Simulation summary

According to RPBE//rev-vdW-DF2, the reaction Ti(CH3CH(CH3)O)4* → Ti(CH3CH(CH3)O)3(CH3C(CH3)O)* + H* on Al-terminated γ-TiAl(110) (remark: this method puts whole depositions too far uphill) has a reaction energy with each species adsorbed separately of 0.48 eV. At the r2SCAN-D4//PBE0-D3(BJ) level, the gas-phase reaction Ge(guan)2 → Ge(guan) + guan (guan: N,N'-diisopropyl-2-dimethylamidoguanidinato) (remark: not checked against measurements) shows a bond dissociation enthalpy at 298 K of 262.8 kJ/mol. According to r2SCAN + dilute-defect thermodynamics, interstitial Ca in CaSi (Cmcm) (remark: not checked against measurements) has a low-temperature effective formation energy at exact stoichiometry of 3.89 eV. At the optB88-vdW on rev-vdW-DF2 geometries level, an ordered monolayer of the carboxylic acid C13H26O2 (R-COOH → RCOO* + H*, R = dodecyl, H* on a surface anion) on clean monoclinic HfO₂(-111) (remark: this kind of calculation missed its lab check) shows a more stable of the coverages 2.29 and 4.58 by energy per molecule of 2.29 molecules/nm².